Calculated properties

r2SCAN on HSE06 geometries gives interstitial Fe in wurtzite GaN (P63mc) (charge +2, spin 2, about Cs symmetry, nucleus: Ga with 4 N at 1.93 to 1.98 Å, 4.06 Å from the atom with the most spin, mean of 2 alike) a C_Q(⁶⁹Ga) of 16.8 MHz and a Voronoi atomic spin population ρ of 0.014 electrons.